Relaxed structures from a DFT study of B on C's site next to Mg on Si's site in SiC (P63mc)

They can include metastable forms and reference structures, such as a clean host or a free molecule. Learned potentials proposed many of the starting structures, and made any amorphous part.

A periodic cell (BC199MgSi199, charge -1), relaxed in HSE06:
400
Lattice="15.3638 0 0 -7.6819 13.3055 0 0 0 20.1123" pbc="T T T"
Si 3.074 0.009 0.002
Si 6.147 0.005 0
Si 9.216 0.005 0
Si 12.29 0.009 0.002
Si 7.682 2.667 -0.001
Si 0 5.312 0.001
Si -4.61 7.987 -0.001
Si -1.536 7.98 0
Si 1.536 7.98 0
Si 4.609 7.987 -0.001
Si 7.682 7.992 0
Si -3.071 10.647 0.002
Si 0 10.645 0.001
Si 3.071 10.647 0.002
C 1.697 2.716 1.808
C 13.666 2.716 1.808
B 7.682 12.94 1.753
C 3.127 0.006 1.891
C 6.162 0.001 1.886
C 9.202 0.001 1.886
C 12.237 0.006 1.891
C 4.651 2.665 1.883
C 7.682 2.666 1.884
C 10.712 2.665 1.883
C 0 5.304 1.883
C 3.088 5.34 1.882
C 6.15 5.33 1.883
C 9.213 5.33 1.883
C 12.276 5.34 1.882
C -4.609 7.984 1.884
C -1.534 7.978 1.886
C 1.534 7.978 1.886
C 4.609 7.984 1.884
C 7.682 7.992 1.888
C -6.133 10.625 1.886
C -3.064 10.643 1.889
C 0 10.641 1.887
C 3.064 10.643 1.889
C 6.133 10.625 1.886
Mg 0 1.825 2.537
Si 3.1 1.796 2.502
Si 6.159 1.778 2.513
Si 9.205 1.778 2.513
Si 12.264 1.796 2.502
Si -1.558 4.409 2.495
Si 1.557 4.409 2.495
Si 4.616 4.436 2.509
Si 7.682 4.438 2.511
Si 10.748 4.436 2.509
Si -3.074 7.094 2.513
Si 0 7.075 2.511
Si 3.074 7.094 2.513
Si 6.146 7.1 2.514
Si 9.217 7.1 2.514
Si -4.595 9.748 2.52
Si -1.532 9.749 2.515
Si 1.532 9.749 2.515
Si 4.595 9.747 2.52
Si 7.682 9.764 2.525
Si -3.045 12.421 2.518
Si 0 12.415 2.515
Si 3.045 12.421 2.517
Si -6.036 12.403 2.58
Si 6.036 12.403 2.58
C 3.08 1.77 4.408
C 6.149 1.772 4.408
C 9.214 1.772 4.408
C 12.284 1.77 4.408
C -1.538 4.417 4.401
C 1.538 4.417 4.401
C 4.612 4.433 4.405
C 7.682 4.435 4.406
C 10.752 4.433 4.405
C -3.072 7.089 4.407
C 0 7.085 4.405
C 3.072 7.089 4.407
C 6.146 7.096 4.407
C 9.218 7.096 4.407
C -4.605 9.75 4.411
C -1.534 9.75 4.408
C 1.534 9.75 4.408
C 4.604 9.75 4.411
C 7.682 9.761 4.416
C -3.063 12.414 4.412
C 0 12.414 4.409
C 3.063 12.414 4.412
C -6.121 12.406 4.455
C 6.121 12.406 4.455
C 0 1.742 4.588
Si 3.087 0.005 5.045
Si 6.149 -0.001 5.03
Si 9.215 -0.001 5.03
Si 12.277 0.005 5.044
Si 1.525 2.636 5.045
Si 13.839 2.636 5.045
Si 4.607 2.658 5.026
Si 7.682 2.66 5.028
Si 10.756 2.658 5.026
Si 0 5.301 5.014
Si 3.066 5.308 5.022
Si 6.144 5.32 5.025
Si 9.219 5.32 5.025
Si 12.297 5.308 5.022
Si -4.605 7.976 5.028
Si -1.534 7.973 5.025
Si 1.534 7.973 5.025
Si 4.605 7.976 5.028
Si 7.682 7.983 5.029
Si -6.138 10.638 5.046
Si -3.068 10.641 5.03
Si 0 10.639 5.028
Si 3.068 10.641 5.03
Si 6.138 10.638 5.046
Si -7.682 13.303 5.062
C 3.08 -0.001 6.929
C 12.284 -0.001 6.929
C 1.552 2.662 6.941
C 4.613 2.66 6.918
C 7.682 2.661 6.916
C 10.751 2.66 6.918
C 13.812 2.662 6.941
C 0 5.314 6.909
C 3.074 5.318 6.913
C 6.146 5.321 6.914
C 9.218 5.321 6.914
C 12.29 5.318 6.913
C -1.536 7.978 6.913
C 1.536 7.978 6.913
C 4.608 7.978 6.916
C 7.682 7.98 6.917
C 10.756 7.978 6.916
C -3.071 10.641 6.917
C 0 10.641 6.915
C 3.071 10.641 6.917
C 6.143 10.633 6.93
C 9.22 10.633 6.93
C -1.535 13.304 6.918
C 1.535 13.304 6.918
C 7.682 13.275 6.954
Si 4.612 0.888 7.548
Si 7.682 0.887 7.543
Si 10.752 0.888 7.548
Si 0 3.539 7.544
Si 6.146 3.547 7.542
Si 9.218 3.547 7.542
Si -1.535 6.201 7.537
Si 1.535 6.201 7.537
Si 4.607 6.205 7.54
Si 7.682 6.206 7.541
Si 10.757 6.205 7.54
Si -3.071 8.866 7.541
Si 0 8.865 7.54
Si 3.071 8.866 7.541
Si 6.144 8.863 7.548
Si 9.22 8.863 7.548
Si -4.608 11.529 7.548
Si -1.536 11.53 7.543
Si 1.536 11.53 7.543
Si 4.608 11.529 7.548
Si 1.534 0.883 7.551
Si 13.829 0.883 7.551
Si 3.076 3.546 7.552
Si 12.288 3.546 7.552
Si 7.682 11.517 7.564
C 1.538 0.884 9.444
C 4.612 0.887 9.44
C 7.682 0.887 9.436
C 10.752 0.887 9.44
C 13.826 0.884 9.444
C 0 3.547 9.439
C 3.078 3.549 9.444
C 6.147 3.548 9.435
C 9.217 3.548 9.435
C 12.285 3.549 9.444
C -1.537 6.207 9.432
C 1.537 6.207 9.432
C 4.609 6.208 9.434
C 7.682 6.208 9.435
C 10.754 6.208 9.434
C -3.072 8.868 9.434
C 0 8.869 9.433
C 3.072 8.868 9.434
C 6.145 8.865 9.439
C 9.219 8.865 9.439
C -4.608 11.529 9.44
C -1.536 11.53 9.435
C 1.536 11.53 9.435
C 4.608 11.529 9.44
C 7.682 11.52 9.452
Si 3.074 -0.001 10.058
Si 6.146 0 10.056
Si 9.217 0 10.056
Si 12.29 -0.001 10.058
Si 1.538 2.661 10.055
Si 4.611 2.662 10.058
Si 7.682 2.662 10.055
Si 10.752 2.662 10.058
Si 13.826 2.661 10.055
Si -3.074 5.322 10.056
Si 0 5.32 10.053
Si 3.074 5.322 10.056
Si 6.145 5.322 10.054
Si 9.218 5.322 10.054
Si -4.608 7.98 10.055
Si -1.536 7.98 10.053
Si 1.536 7.98 10.053
Si 4.608 7.98 10.055
Si 7.682 7.98 10.057
Si -3.072 10.642 10.055
Si 0 10.643 10.055
Si 3.072 10.642 10.055
Si 6.144 10.639 10.061
Si 9.22 10.639 10.061
Si 7.682 13.301 10.058
C 0 -0.001 11.944
C 3.075 0 11.943
C 6.147 0 11.941
C 9.217 0 11.941
C 12.289 0 11.943
C -1.537 2.663 11.941
C 1.537 2.663 11.941
C 4.611 2.662 11.943
C 7.682 2.662 11.94
C 10.752 2.662 11.943
C -3.073 5.325 11.941
C 0 5.324 11.939
C 3.073 5.325 11.941
C 6.146 5.323 11.941
C 9.218 5.323 11.941
C -4.609 7.984 11.941
C -1.536 7.984 11.94
C 1.536 7.984 11.94
C 4.608 7.984 11.941
C 7.682 7.983 11.943
C -6.144 10.643 11.946
C -3.071 10.644 11.941
C 0 10.644 11.941
C 3.071 10.644 11.941
C 6.143 10.643 11.946
Si 0 1.776 12.567
Si 3.074 1.775 12.568
Si 6.147 1.774 12.569
Si 9.217 1.774 12.569
Si 12.29 1.775 12.568
Si -1.536 4.438 12.567
Si 1.536 4.438 12.567
Si 4.609 4.437 12.569
Si 7.682 4.436 12.569
Si 10.754 4.437 12.569
Si -3.072 7.098 12.569
Si 0 7.097 12.569
Si 3.072 7.098 12.569
Si 6.145 7.097 12.57
Si 9.219 7.097 12.57
Si -4.607 9.757 12.57
Si -1.536 9.757 12.57
Si 1.536 9.757 12.57
Si 4.607 9.757 12.57
Si 7.682 9.758 12.571
Si -6.145 12.419 12.569
Si -3.071 12.418 12.569
Si 0 12.418 12.57
Si 3.071 12.418 12.569
Si 6.145 12.419 12.569
C 0 1.779 14.455
C 3.074 1.777 14.457
C 6.147 1.775 14.458
C 9.216 1.775 14.458
C 12.29 1.777 14.457
C -1.537 4.442 14.455
C 1.537 4.442 14.455
C 4.61 4.438 14.459
C 7.682 4.437 14.46
C 10.754 4.438 14.459
C -3.073 7.102 14.459
C 0 7.1 14.46
C 3.073 7.102 14.459
C 6.145 7.1 14.461
C 9.218 7.1 14.461
C -4.607 9.759 14.46
C -1.536 9.759 14.462
C 1.536 9.759 14.462
C 4.607 9.759 14.46
C 7.682 9.76 14.461
C -6.144 12.421 14.459
C -3.07 12.419 14.458
C 0 12.419 14.461
C 3.07 12.419 14.458
C 6.144 12.421 14.459
Si 0 0.005 15.076
Si 3.077 0.002 15.076
Si 6.147 0.002 15.083
Si 9.217 0.002 15.083
Si 12.287 0.002 15.076
Si -1.537 2.668 15.075
Si 1.537 2.668 15.075
Si 4.612 2.663 15.078
Si 7.682 2.663 15.081
Si 10.752 2.663 15.078
Si -3.073 5.328 15.078
Si 0 5.326 15.081
Si 3.073 5.328 15.078
Si 6.146 5.325 15.082
Si 9.218 5.325 15.082
Si -4.608 7.987 15.083
Si -1.536 7.986 15.084
Si 1.536 7.986 15.084
Si 4.608 7.987 15.083
Si 7.682 7.987 15.083
Si -6.143 10.647 15.078
Si -3.071 10.647 15.083
Si 0 10.646 15.084
Si 3.071 10.647 15.083
Si 6.143 10.647 15.078
C 0 0.009 16.96
C 3.08 0.002 16.956
C 6.147 0.003 16.968
C 9.217 0.003 16.968
C 12.284 0.002 16.956
C -1.54 2.674 16.952
C 1.54 2.674 16.952
C 4.615 2.664 16.958
C 7.682 2.665 16.965
C 10.749 2.664 16.958
C -3.075 5.333 16.958
C 0 5.327 16.964
C 3.075 5.333 16.958
C 6.147 5.327 16.966
C 9.217 5.327 16.966
C -4.61 7.989 16.967
C -1.536 7.987 16.969
C 1.536 7.987 16.969
C 4.609 7.989 16.967
C 7.682 7.989 16.968
C -6.141 10.648 16.96
C -3.072 10.648 16.969
C 0 10.647 16.97
C 3.072 10.648 16.969
C 6.141 10.648 16.96
Si 1.55 0.902 17.573
Si 4.611 0.893 17.596
Si 7.682 0.891 17.598
Si 10.752 0.893 17.596
Si 13.814 0.902 17.573
Si 0 3.551 17.597
Si 3.082 3.559 17.583
Si 6.147 3.553 17.595
Si 9.217 3.553 17.595
Si 12.281 3.559 17.583
Si -1.537 6.211 17.598
Si 1.537 6.211 17.598
Si 4.61 6.215 17.596
Si 7.682 6.215 17.598
Si 10.754 6.215 17.596
Si -3.072 8.874 17.599
Si 0 8.872 17.6
Si 3.072 8.874 17.599
Si 6.145 8.876 17.597
Si 9.219 8.876 17.597
Si -4.608 11.538 17.596
Si -1.536 11.535 17.6
Si 1.536 11.535 17.6
Si 4.608 11.538 17.596
Si 7.682 11.532 17.573
C 1.562 0.909 19.446
C 13.802 0.909 19.446
C 4.613 0.892 19.488
C 7.682 0.892 19.488
C 10.751 0.892 19.488
C 0 3.546 19.482
C 3.096 3.565 19.453
C 6.151 3.555 19.484
C 9.213 3.555 19.484
C 12.268 3.565 19.453
C -1.537 6.21 19.487
C 1.537 6.21 19.487
C 4.613 6.218 19.485
C 7.682 6.218 19.488
C 10.75 6.218 19.485
C -3.072 8.874 19.491
C 0 8.871 19.49
C 3.072 8.874 19.491
C 6.145 8.878 19.489
C 9.219 8.878 19.489
C -4.607 11.538 19.489
C -1.535 11.534 19.491
C 1.535 11.534 19.491
C 4.607 11.538 19.489
C 7.682 11.518 19.46
Si 0 0.041 19.987
Si 1.565 2.679 20.106
Si 4.614 2.671 20.11
Si 10.75 2.671 20.11
Si 13.799 2.679 20.106
Si 3.079 5.324 20.108
Si 6.147 5.328 20.109
Si 9.217 5.328 20.109
Si 12.285 5.324 20.108
Si -6.142 10.653 20.109
Si 6.142 10.653 20.109

A periodic cell (BC199MgSi199, charge -2, net moment 1 μB), relaxed in HSE06:
400
Lattice="15.3638 0 0 -7.6819 13.3055 0 0 0 20.1123" pbc="T T T"
Si 0 0.001 -0.001
Si 3.073 0.001 -0.002
Si 6.147 0.001 -0.001
Si 9.217 0.001 -0.001
Si 12.291 0.001 -0.002
Si -1.536 2.662 0
Si 1.536 2.662 0
Si 4.61 2.662 -0.001
Si 7.682 2.661 -0.002
Si 10.753 2.662 -0.001
Si -3.072 5.323 0.001
Si 0 5.323 0
Si 3.072 5.323 0.001
Si 6.146 5.321 -0.001
Si 9.218 5.321 -0.001
Si -4.608 7.983 0
Si -1.536 7.983 0
Si 1.536 7.983 0
Si 4.608 7.983 0
Si 7.682 7.983 -0.002
Si -6.145 10.645 -0.001
Si -3.072 10.644 0
Si 0 10.644 0.001
Si 3.072 10.644 0
Si 6.145 10.645 -0.001
C 0 0 1.883
C 3.072 0 1.882
C 6.146 0.001 1.884
C 9.218 0.001 1.884
C 12.292 0 1.882
C -1.536 2.662 1.884
C 1.536 2.662 1.884
C 4.61 2.661 1.884
C 7.682 2.661 1.883
C 10.754 2.661 1.884
C -3.072 5.323 1.885
C 0 5.323 1.886
C 3.072 5.323 1.885
C 6.146 5.322 1.884
C 9.218 5.322 1.884
C -4.609 7.984 1.884
C -1.536 7.984 1.886
C 1.536 7.984 1.886
C 4.609 7.984 1.884
C 7.682 7.985 1.882
C -6.146 10.645 1.883
C -3.073 10.644 1.884
C 0 10.644 1.886
C 3.073 10.644 1.884
C 6.146 10.645 1.883
Si 0 1.774 2.515
Si 3.073 1.774 2.513
Si 6.148 1.776 2.519
Si 9.216 1.776 2.519
Si 12.291 1.774 2.513
Si -1.537 4.435 2.517
Si 1.537 4.435 2.517
Si 4.609 4.435 2.516
Si 7.682 4.433 2.519
Si 10.754 4.435 2.516
Si -3.073 7.096 2.517
Si 0 7.097 2.517
Si 3.073 7.096 2.517
Si 6.146 7.097 2.513
Si 9.218 7.097 2.513
Si -4.609 9.758 2.515
Si -1.536 9.758 2.517
Si 1.536 9.758 2.517
Si 4.609 9.758 2.515
Si 7.682 9.758 2.515
Si -6.145 12.419 2.515
Si -3.073 12.419 2.513
Si 0 12.419 2.516
Si 3.073 12.419 2.513
Si 6.145 12.419 2.515
C 0 1.774 4.403
C 3.07 1.772 4.399
C 6.147 1.775 4.406
C 9.217 1.775 4.406
C 12.294 1.772 4.399
C -1.536 4.435 4.406
C 1.536 4.435 4.406
C 4.609 4.436 4.403
C 7.682 4.434 4.406
C 10.755 4.436 4.403
C -3.073 7.097 4.406
C 0 7.097 4.407
C 3.073 7.097 4.406
C 6.146 7.1 4.399
C 9.218 7.1 4.399
C -4.61 9.758 4.403
C -1.537 9.758 4.406
C 1.537 9.758 4.406
C 4.61 9.758 4.403
C 7.682 9.759 4.404
C -6.146 12.418 4.404
C -3.076 12.417 4.399
C 0 12.418 4.403
C 3.076 12.417 4.399
C 6.146 12.418 4.404
Si 0 0 5.029
Si 3.073 0 5.029
Si 6.142 0 5.029
Si 9.222 0 5.029
Si 12.291 0 5.029
Si -1.537 2.66 5.029
Si 1.537 2.66 5.029
Si 4.607 2.659 5.029
Si 10.756 2.659 5.029
Si 0 5.322 5.031
Si 3.075 5.321 5.033
Si 6.147 5.325 5.029
Si 9.217 5.325 5.029
Si 12.288 5.321 5.033
Si -4.611 7.984 5.029
Si -1.537 7.984 5.031
Si 1.537 7.984 5.031
Si 4.611 7.984 5.029
Si 7.682 7.984 5.029
Si -6.146 10.645 5.029
Si -3.074 10.646 5.029
Si 0 10.648 5.033
Si 3.074 10.646 5.029
Si 6.146 10.645 5.029
Si 7.682 2.661 5.058
C 0 0 6.912
C 3.07 -0.001 6.911
C 12.294 -0.001 6.911
C -1.534 2.66 6.91
C 1.534 2.66 6.91
C 4.599 2.656 6.897
C 7.682 2.661 6.941
C 10.765 2.656 6.897
C -3.073 5.322 6.914
C 0 5.322 6.914
C 3.073 5.322 6.914
C 6.145 5.334 6.897
C 9.219 5.334 6.897
C -4.609 7.987 6.91
C -1.537 7.984 6.914
C 1.537 7.984 6.914
C 4.609 7.987 6.91
C 7.682 7.987 6.911
C -6.146 10.645 6.912
C -3.075 10.643 6.91
C 0 10.645 6.915
C 3.075 10.643 6.91
C 6.146 10.645 6.912
C -1.547 13.299 6.897
C 1.547 13.299 6.897
Si 1.537 0.887 7.544
Si 4.613 0.89 7.543
Si 10.751 0.89 7.543
Si 13.827 0.887 7.544
Si 0 3.546 7.544
Si 3.073 3.544 7.549
Si 12.291 3.544 7.549
Si -1.538 6.208 7.545
Si 1.538 6.208 7.545
Si 4.613 6.212 7.549
Si 7.682 6.205 7.543
Si 10.751 6.212 7.549
Si -3.075 8.872 7.544
Si 0 8.873 7.545
Si 3.075 8.872 7.544
Si 6.146 8.87 7.544
Si 9.218 8.87 7.544
Si -4.609 11.532 7.544
Si -1.54 11.534 7.549
Si 1.54 11.534 7.549
Si 4.609 11.532 7.544
Si 7.682 11.532 7.543
Si 7.682 0.857 7.562
Si 6.12 3.563 7.562
Si 9.244 3.563 7.562
C 7.682 0.678 9.372
C 1.533 0.885 9.435
C 4.607 0.886 9.431
C 10.757 0.886 9.431
C 13.831 0.885 9.435
C 0 3.549 9.432
C 3.03 3.546 9.435
C 12.333 3.545 9.435
C 5.964 3.653 9.372
C 9.4 3.653 9.372
C -1.533 6.211 9.434
C 1.533 6.211 9.434
C 4.591 6.248 9.435
C 7.682 6.212 9.431
C 10.773 6.248 9.435
C -3.073 8.871 9.432
C 0 8.867 9.434
C 3.073 8.871 9.432
C 6.146 8.875 9.435
C 9.218 8.875 9.435
C -4.613 11.53 9.435
C -1.56 11.497 9.435
C 1.56 11.497 9.435
C 4.613 11.53 9.435
C 7.682 11.532 9.435
Si 4.594 2.682 10.042
Mg 7.682 2.661 9.953
Si 10.77 2.682 10.042
Si 6.12 5.325 10.042
Si 9.243 5.325 10.042
Si -1.526 13.283 10.042
Si 1.526 13.283 10.042
Si 0 0 10.055
Si 3.079 0.004 10.053
Si 12.285 0.004 10.053
Si -1.524 2.662 10.055
Si 1.524 2.662 10.055
Si -3.074 5.322 10.05
Si 0 5.322 10.053
Si 3.074 5.322 10.05
Si -4.602 7.994 10.055
Si -1.537 7.984 10.053
Si 1.537 7.984 10.053
Si 4.602 7.994 10.055
Si 7.682 7.977 10.053
Si -6.146 10.645 10.055
Si -3.078 10.634 10.055
Si 0 10.646 10.05
Si 3.078 10.634 10.055
Si 6.146 10.645 10.055
C 0 -0.001 11.944
C -1.522 2.659 11.944
C 1.522 2.659 11.944
C 4.562 2.659 11.939
C 10.802 2.659 11.939
C -3.071 5.324 11.942
C 0 5.323 11.941
C 3.071 5.324 11.942
C 6.124 5.364 11.939
C 9.24 5.364 11.939
C -4.604 7.997 11.944
C -1.536 7.983 11.941
C 1.536 7.983 11.941
C 4.604 7.997 11.944
C 7.682 7.991 11.943
C -6.147 10.645 11.944
C -3.082 10.633 11.944
C 0 10.643 11.942
C 3.082 10.633 11.944
C 6.147 10.645 11.944
C -4.616 13.302 11.943
C -1.562 13.266 11.939
C 1.562 13.266 11.939
C 4.616 13.302 11.943
B 7.682 2.661 12.161
Si 6.084 1.739 12.57
Si 9.28 1.739 12.57
Si 0 1.774 12.572
Si 3.057 1.777 12.565
Si 12.307 1.777 12.565
Si -1.537 4.434 12.566
Si 1.537 4.434 12.566
Si 4.616 4.431 12.563
Si 10.748 4.431 12.563
Si 7.682 4.507 12.57
Si -3.074 7.096 12.566
Si 0 7.097 12.565
Si 3.074 7.096 12.566
Si 6.136 7.109 12.565
Si 9.228 7.109 12.565
Si -4.609 9.758 12.572
Si -1.537 9.759 12.566
Si 1.537 9.759 12.566
Si 4.61 9.758 12.572
Si 7.682 9.758 12.568
Si -6.146 12.418 12.568
Si -3.079 12.404 12.565
Si 0 12.427 12.563
Si 3.079 12.404 12.565
Si 6.146 12.418 12.568
C 0 1.773 14.467
C 3.064 1.773 14.464
C 6.116 1.757 14.49
C 9.248 1.757 14.49
C 12.3 1.773 14.464
C -1.536 4.435 14.463
C 1.536 4.435 14.463
C 4.611 4.434 14.465
C 10.753 4.434 14.465
C 7.682 4.469 14.49
C -3.073 7.097 14.463
C 0 7.097 14.461
C 3.073 7.097 14.463
C 6.143 7.105 14.464
C 9.221 7.105 14.464
C -4.61 9.758 14.467
C -1.537 9.757 14.463
C 1.537 9.758 14.463
C 4.61 9.758 14.467
C 7.682 9.76 14.464
C -6.147 12.418 14.464
C -3.079 12.412 14.464
C 0 12.421 14.465
C 3.079 12.412 14.464
C 6.147 12.418 14.464
Si 7.682 2.661 15.039
Si 0 0 15.082
Si 3.072 0 15.08
Si 12.291 0 15.08
Si -1.535 2.661 15.082
Si 1.535 2.661 15.082
Si 4.603 2.658 15.087
Si 10.761 2.658 15.087
Si 0 5.322 15.08
Si 3.076 5.32 15.079
Si 6.146 5.33 15.087
Si 9.218 5.33 15.087
Si 12.287 5.32 15.079
Si -4.609 7.985 15.082
Si -1.537 7.984 15.08
Si 1.537 7.984 15.08
Si 4.609 7.985 15.082
Si 7.682 7.984 15.08
Si -6.146 10.645 15.082
Si -3.074 10.644 15.082
Si 0 10.649 15.079
Si 3.074 10.644 15.082
Si 6.146 10.645 15.082
Si -1.543 13.302 15.087
Si 1.543 13.302 15.087
C 0 0 16.971
C 3.072 0 16.971
C 12.292 0 16.971
C -1.535 2.663 16.972
C 1.535 2.663 16.972
C 4.604 2.664 16.977
C 7.682 2.661 16.956
C 10.76 2.664 16.977
C -3.071 5.323 16.97
C 0 5.323 16.969
C 3.071 5.323 16.97
C 6.141 5.326 16.977
C 9.223 5.326 16.977
C -4.608 7.984 16.972
C -1.536 7.983 16.969
C 1.536 7.983 16.969
C 4.608 7.984 16.972
C 7.682 7.984 16.971
C -6.146 10.645 16.971
C -3.072 10.643 16.972
C 0 10.643 16.97
C 3.072 10.643 16.972
C 6.146 10.645 16.971
C -1.537 13.3 16.977
C 1.537 13.3 16.977
Si 1.537 0.888 17.597
Si 4.61 0.888 17.597
Si 7.682 0.891 17.591
Si 10.754 0.888 17.597
Si 13.827 0.888 17.597
Si 0 3.549 17.598
Si 3.072 3.55 17.6
Si 6.148 3.547 17.591
Si 9.215 3.547 17.591
Si 12.292 3.55 17.6
Si -1.536 6.21 17.596
Si 1.536 6.21 17.596
Si 4.608 6.209 17.6
Si 7.682 6.208 17.597
Si 10.756 6.209 17.6
Si -3.072 8.87 17.598
Si 0 8.871 17.596
Si 3.072 8.87 17.598
Si 6.145 8.87 17.597
Si 9.219 8.87 17.597
Si -4.608 11.532 17.597
Si -1.535 11.531 17.6
Si 1.535 11.531 17.6
Si 4.608 11.532 17.597
Si 7.682 11.532 17.598
C 1.536 0.888 19.49
C 4.609 0.887 19.491
C 7.682 0.888 19.488
C 10.755 0.887 19.491
C 13.828 0.888 19.49
C 0 3.549 19.491
C 3.071 3.55 19.493
C 6.146 3.548 19.488
C 9.218 3.548 19.488
C 12.292 3.55 19.493
C -1.536 6.21 19.49
C 1.536 6.21 19.49
C 4.607 6.21 19.493
C 7.682 6.21 19.491
C 10.756 6.21 19.493
C -3.072 8.87 19.491
C 0 8.87 19.49
C 3.072 8.87 19.491
C 6.145 8.871 19.49
C 9.219 8.871 19.49
C -4.609 11.531 19.49
C -1.536 11.53 19.493
C 1.536 11.53 19.493
C 4.609 11.531 19.49
C 7.682 11.532 19.49
